compound & space group & system & theory & remark & result & experimental value \\
\hline
Pd$_5$Ti & Cmmm & - & DFT (r2SCAN) & - & energy of formation -0.49 eV per atom & - \\
Sn$_2$TaNbP$_6$O$_{24}$ & R3 & - & r2SCANh & - & theoretical band gap 4.76 eV & - \\
Pt$_4$CeCa$_3$ & I4/mmm & (100) facet & the study of a molecule's splitting in DFT (r2SCAN, on a path from the gas that only a learned potential relaxed) & on (100) & barrier to splitting gaseous H2S in r2SCAN 0.00 eV & - \\
CaBa$_2$Sb$_2$ & P2$_1$/c & - & r2SCAN+rVV10 & - & shear modulus 12 GPa; Young's modulus 31 GPa & - \\
SnGa$_2$Te & I$\bar{4}$2d & (211) facet & r2SCAN+rVV10 & - & surface energy 0.64 J/m² & - \\
orthorhombic Mo$_3$Lu$_2$O$_{12}$ & - & - & hybrid DFT (HSE06) & - & theoretical band gap 5.61 eV & - \\
SnSrO$_2$ & Pmmn & - & hybrid DFT (HSE06) & - & theoretical band gap 1.79 eV & - \\
Ti$_{15}$ZrBi$_{16}$O$_{56}$ & P$\bar{1}$ & - & DFT (r2SCAN) & - & energy of formation -2.41 eV per atom & - \\
MoCdTeO$_6$ & P$\bar{4}$2$_1$m & - & r2SCAN+D4 & without LO-TO splitting & top optical phonon 972 cm⁻¹ & - \\
η-Sn$_4$Au & Ccce & - & r2SCAN+rVV10 & - & density 8.91 g/cm³; energy above competing phases 55 meV/atom; cohesive energy 3.55 eV/atom; states at Fermi level 0.41 per eV per atom & Sn4Au (η, PtSn4 type, Aea2): density = 9.2 g/cm³ \\
Nb & Pm$\bar{3}$n & (321) facet & DFT (r2SCAN) & - & surface energy 2.26 J/m² & Nb (Im-3m): mean surface energy = 2.21 J/m² (at melting point, in vacuum, zero creep) \\
zinc-blende CoO & - & neutral vacancy on the O sublattice (VO), μ_O at the O-rich limit & r2SCAN+U & - & defect formation energy 4.54 eV & - \\